cubic ScSe in #225, using the ScS cell parameters by DFT-r2SCAN (remark: doubtful) -> electron-phonon resistivity at 300 K 22.8 micro-ohm cm